Computed values

Crystal	Space group	Case	Functional	Molecular-field Néel point (HSE06 fit to ordered spin states) [K]	HSE06 Weiss constant from a fit to ordered spin states [K]	Magnon band width W_mag (HSE06 fit to spin configurations) [meV]	Magnon speed from a fit to HSE06 energies of magnetic configurations [km s⁻¹]
FeVMoO7	P-1	transition: Néel	HSE06 fit to orders	10	-22	2	0.8